DFT results

ZnInGaO4 (R3m), Ag substituting for Zn (Ag_Zn) / DD-RSH-CAM (remark: this charge state isn't settled) / silver displacement from the lattice site in the +3 charge state 0.23 Å
hexagonal La2O3, Ag substituting for La (Ag_La) / DFT (r2SCAN) / silver displacement from the lattice site in the -4 charge state 0.64 Å